compound	case	functional	remark	transition level above valence band of orthorhombic Hf0.5Zr0.5O2 (+2/+1) [eV]
single oxygen vacancy near the interface between (100)-oriented orthorhombic Hf0.5Zr0.5O2 and the amorphous SiO2 beneath it	within a-SiO2, 2.1 Å beyond interface 2, first shell of 2 Si	HISS	one site in one model; a metastable level in HSE06; not converged with the cell's size; the same calculation in HSE06 missed its lab check	2.94